r2SCAN predicts that GdHg3 [P63/mmc] has a ΔE_f of -0.4 eV per atom.
r2SCAN predicts that PdCu6Au5 [Immm] has a ΔE_f of -0.1 eV per atom.